formula; space group; system; functional; remark; result
tetragonal barium magnesium lead germanide Ba4Mg4Pb3Ge; I4mm; -; GGA-PBEsol; -; "electronic density of states near the Fermi level (within about 0.4 eV) 0.271 states/eV per atom; G_Hill 20.65 GPa; aggregate Young's modulus Y (VRH) 50.90 GPa; frequency of the highest optical mode at Γ in the computed cell 232.5 cm⁻¹; enthalpy of mixing ΔH_mix from the P4/nmm end members BaMgPb and BaMgGe 11.66 meV atom⁻¹; νH 0.233"
rhombohedral Zn13Al2 intermetallic; R-3m; neutral Zn vacancy defect (6-fold site), 30-atom cell; r2SCAN+D4; -; electronic density of states near the Fermi level (within about 0.4 eV) 0.332 states/eV per atom
cubic Ti2Ni intermetallic; Fd-3m; substitutional vanadium on the Ti site (6-fold site), 1 in 16; rVV10; -; electronic density of states near the Fermi level (within about 0.4 eV) 1.523 states/eV per atom
monoclinic Zr5C3N2; C2/m; substitutional Mo on the Zr site (site 3 of 3), 1 in 15; GGA-PBEsol; -; electronic density of states near the Fermi level (within about 0.4 eV) 0.261 states/eV per atom
trigonal NbWS3Se; P3m1; substitutional Sb on the S site (site 2 of 6), 1 in 24; HSE06+D3(BJ); doubtful: the cells may differ in a second way, such as a distortion that only some of them made, so their differences needn't come from the stated change; electronic density of states near the Fermi level (within about 0.4 eV) 0.341 states/eV per atom
hexagonal MoAl5 intermetallic; P6322; substitutional Ir on the Al site (site 2 of 3), 1 in 40; DFT-LDA; -; electronic density of states near the Fermi level (within about 0.4 eV) 0.289 states/eV per atom
tetragonal NbVMo6 intermetallic; P4/mmm; substitutional Re on the Mo site (site 2 of 3), 1 in 24; OFR2; -; electronic density of states near the Fermi level (within about 0.4 eV) 0.533 states/eV per atom
hexagonal tantalum niobium molybdenum selenide Ta2NbMoSe8; P-6m2; substitutional Sb on the Nb site, 1 in 4; HSE06+D3(BJ); doubtful: the cells may differ in a second way, such as a distortion that only some of them made, so their differences needn't come from the stated change; electronic density of states near the Fermi level (within about 0.4 eV) 0.324 states/eV per atom